First-principles data

Holes in the valence band of SrGa2(P2O7)2 (P-1, no. 2) was studied in r2SCAN with spin–orbit coupling, where its maximum S²σ/τ at 300 K equals 8.2 ×10¹⁰ W/(m K² s), its maximum S²σ/τ at 600 K equals 12 ×10¹⁰ W/(m K² s) and its maximum S²σ/τ at 900 K equals 12 ×10¹⁰ W/(m K² s).
dipalladium silicide (Pd2Si) (I4/mmm, no. 139) was studied in DFT (r2SCAN), where its maximum phonon energy equals 47 meV.
Within DFT (r2SCAN), Ca2ZnAsN (P2_1/m, no. 11) (evaluated at temperature T = 300 K) is found to have a lattice heat conductivity of 4.1 W/(m K), a lattice thermal conductivity without isotope scattering of 4.2 W/(m K), a lattice thermal conductivity of a polycrystal with 100 nm grains of 2.6 W/(m K), a thermal diffusivity due to phonons of 2.2 mm²/s, an isochoric heat capacity per unit volume of 1.89 MJ/(m³ K) and an anharmonic phonon linewidth as a percentage of phonon frequency (weighted by heat capacity) of 2.1.
YCrW2O8 (P2/c) was studied in r2SCAN+U, where its mean Y on-site force constant equals 244 N/m, its mean Cr on-site force constant equals 262 N/m, its mean W on-site force constant equals 561 N/m and its mean O on-site force constant equals 224 N/m.